Compound	Space group	Case	Method	q_Bader(Se), 3-fold Bi-coordinated site [e]	q_Bader(Bi), 6-fold Se-coordinated site [e]	q_Bader(Se), 6-fold Bi-coordinated site [e]
Bi₂Se₃	R3̄m	Bi2Te3-type structure	r²SCAN+rVV10	-0.65	1.10	-0.89